Compound & Method & Result \\
\hline
(10-12) GB in Ru with O substituting for Ru at the site of small Voronoi volume & r²SCAN (VASP, on a learned potential's structure, cutoff ev: 450, mesh ang: 32, semicore: True) & E_seg per defect -1.93 eV; grain boundary excess energy -0.78 J m-2 \\
Si hopping along Si⁴⁺-O-Si⁴⁺ in amorphous SiO2, model A (across 28: Si-O-Si 140°) & r²SCAN (CP2K, relaxed) & formation energy E_f relative to the atom in bulk crystalline Si 4.54 eV \\
O2 on a monolayer of Mo on W(110), with oxygen at 3/4 ML & BEEF-vdW (VASP, free layers: 2, k points: 12, layers: 4) & O2 dissociation barrier 0.00 eV; O2 dissociative chemisorption energy -6.19 eV; electron work function prior to the arrival of O2 6.32 eV \\
-2%-strained aluminum (111) surface with adsorbed O atoms & HSE06 (VASP, free layers: 2, k points: 12, layers: 4) & ΔE_ads(O, θ = 1/4 ML) -4.34 eV; ΔΦ at 1/4 ML -0.12 eV \\
C-doped Cu Σ17(410) grain boundary (tight substitutional site) & r2SCAN & E_seg per defect -0.335 eV; grain boundary excess energy 0.776 J m-2; grain-boundary free volume 0.468 Å; area-specific resistance 0.51 fΩ m² \\
interfacial germanium migration via the Si⁰-Si²⁺-O route in Si(001)/SiO2 (structural model A, entry 38, d_Si-Si = 2.34 Å, θ_Si-O-Si = 143°) & r²SCAN (CP2K, on a learned potential's structure, mesh: 2) & formation energy E_f relative to the atom in bulk crystalline Si 5.10 eV \\
oxygen left on a one-atom-thick palladium overlayer on the (0001) face of ruthenium by an exposure of 30 L to O2 at 200 K & kinetic Monte Carlo on the mean of r²SCAN and BEEF-vdW & O coverage 0.00 ML \\
Cu Σ27(115) GB with a compressed-site vacancy (2× supercell) & LDA (CP2K, on a learned potential's structure, mesh ang: 28, transmission mesh ang: 130) & area-specific resistance 0.122 fΩ m² \\
O on Co–Ni–Co(0001) under +2% strain & r²SCAN (VASP, four layers) & ΔE_ads(O, θ = 1/4 ML) -3.05 eV; energy of adsorption of additional oxygen from 1/4 up to 1/2 monolayer coverage -1.89 eV \\
-2%-strained molybdenum (110) surface with adsorbed O atoms & r²SCAN (VASP) & ΔE_ads(O, θ = 1/4 ML) -4.31 eV; energy of adsorption of additional oxygen from 1/4 up to 1/2 monolayer coverage -4.04 eV; ΔE_ads(O, 1/2 → 1 ML) -3.43 eV \\
Se for Si in the film (site 1, with 3 Ti and 3 Si as neighbours) at a contact of amorphous Ti0.50Si0.50 on Si, sample 13 & r2SCAN & excess volume introduced by the dopant -1.35 Å³; residual energy after dopant removal 0.00089 eV; unrecovered volume change after removing the dopant (magnitude) 0.23 Å³ \\
sample 3 of silicon contacted by amorphous Ti0.33Si0.67 with the Si atom at site 2 of plane 1 (adjacent to 1 Ti and 4 Si) replaced by B & r2SCAN & excess volume introduced by the dopant -18.5 Å³; residual energy after dopant removal 0.0011 eV; unrecovered volume change after removing the dopant (magnitude) 0.078 Å³ \\
As for Si in plane 2 (site 2, with 1 Ti and 4 Si as neighbours) at a contact of amorphous Ti0.50Si0.50 on Si, sample 26 & HSE06 + spin-orbit coupling & E_seg relative to the bulk -0.55 eV; change in electron Schottky barrier height -0.106 eV \\
oxygen migration along the Si⁰–Si³⁺–O pathway in model E of the interface between (111) silicon and SiO2 (entry 33, with Si–Si distance 2.43 Å and Si–O–Si angle 131°) & r²SCAN (CP2K, relaxed, arrangements: 3, force limit: 0.015) & formation energy E_f relative to the atom in bulk crystalline Si -1.97 eV \\
a (11-24) grain boundary in Ru with C in hole 2 & r²SCAN (our DFT code, on a learned potential's structure, mesh ang: 32) & E_seg per defect -1.25 eV \\
oxygen left on a one-atom-thick ruthenium overlayer on the (111) face of platinum by an exposure of 300 L to O2 at 600 K & r²SCAN (VASP) & differential adsorption energy ΔE_diff of the last O adatoms -2.17 eV; integral adsorption energy per O atom -2.73 eV \\
oxygen on +1%-strained Co_ML/Ru(0001) & r²SCAN (VASP, four layers) & ΔE_ads(O, θ = 1/4 ML) -3.23 eV; ν(O–surface) at 1/4 ML coverage 451 cm⁻¹ \\
S substituting for Si in plane 3 (site 2, 4 Si neighbors) at the a-Ti0.50Si0.50/Si interface, sample 21 & r²SCAN (VASP, relaxed, k points: 4) & E_seg relative to the bulk -1.47 eV; change in electron Schottky barrier height -0.559 eV; excess volume introduced by the dopant 0.0951 Å³ \\
As jump across Si(II)-O-Si(IV) bridge no. 21 (bond angle 148°) in model A of the SiO2/Si(001) interface & HSE06 & formation energy E_f relative to the atom in bulk crystalline Si 3.00 eV; reaction energy of the hop 0.470 eV; migration barrier 1.06 eV \\
Si jump along the B–Si(III)–O linkage at the Si(001)–SiO2 interface (B on the Si(0) site, model A, entry no. 25, Si–Si distance of 2.34 Å, Si–O–Si angle of 140°) & r²SCAN (VASP, on a learned potential's structure, mesh: 2) & reaction energy of the hop -0.810 eV \\
Ge hopping along Si⁰-Ge(for Si³⁺)-CH2(for O) at a Si(110)/SiO2 interface, model G (entry 7: Si-Si 2.42 Å, Si-O-Si 128°) at +4.0% strain & HSE06 (VASP, on a learned potential's structure, mesh: 2) & reaction energy of the hop 0.000 eV \\
oxygen on a monolayer of Pd on Ru on Ir(111) & HSE06 (VASP, free layers: 2, layers: 6) & ΔE_ads(O, θ = 1/4 ML) -0.57 eV; energy of adsorption of additional oxygen from 1/4 up to 1/2 monolayer coverage 0.04 eV; ΔΦ at 1/4 ML 1.4 eV \\
oxygen on a monolayer of Rh on Ag(111) & r²SCAN (VASP, free layers: 2, k points: 12, layers: 4) & ΔE_ads(O, θ = 1/4 ML) -3.20 eV \\
Ga for Si in plane 2 (site 6, with 2 Ti and 4 Si as neighbours) at a contact of amorphous Ti0.50Si0.50 on Si, wide sample 3 & HSE06 (VASP, unrelaxed, spin: True) & E_seg relative to the bulk -1.21 eV; change in electron Schottky barrier height 0.074 eV \\
formation of H3SiH2Si–AlCl–Cl by insertion of AlCl into H3SiH2Si–Cl & r²SCAN (PySCF) & BE of the complex 9.63 kJ/mol \\
C hopping along Si⁰-Si²⁺-O at a Si(001)/SiO2 interface, model B (entry 38: Si-Si 2.33 Å, Si-O-Si 147°) & HSE06 & migration barrier 2.49 eV \\
carbon impurity in a cavity of the amorphous Ti0.50Si0.50 overlayer at its contact with the silicon substrate (site 3, neighbouring 1 Ti and 3 Si, sample 1) & HSE06 (our DFT code, unrelaxed, k points: 2) & E_seg relative to the bulk -0.23 eV; change in electron Schottky barrier height 0.087 eV \\
a Σ7(123) grain boundary in W with O in hole 1 & r²SCAN (CP2K, on a learned potential's structure, mesh ang: 28, transmission mesh ang: 130) & area-specific resistance 1.419 fΩ m² \\
Al substituting for Si in plane 5 (site 3, 4 Si neighbors) at the a-Ti0.50Si0.50/Si interface, wide sample 3 & a tunnelling model on HSE06 + spin-orbit coupling & log₁₀ of the contact resistance-area product in Ω·cm² -8.77 \\
oxygen on a monolayer of Ir on Rh(111) at +2% strain & the mean of r²SCAN and BEEF-vdW & ΔE_ads(O, θ = 1/4 ML) -1.73 eV; ΔΦ at 1/4 ML 0.16 eV; E(swapped) − E(unswapped) for the top two layers under oxygen -0.24 eV/atom \\
Σ19(331) Rh grain boundary with S at interstitial site 1 and N at the loose substitutional site & HSE06 (our DFT code, on a learned potential's structure, mesh ang: 24) & E_seg per defect -0.82 eV \\
(10-12) Ru GB with S solute occupying the substitutional site with more free volume & PET-MAD (a learned potential) & E_seg per defect -0.2 eV; grain boundary excess energy 0.55 J m-2; grain-boundary free volume 1.11 Å \\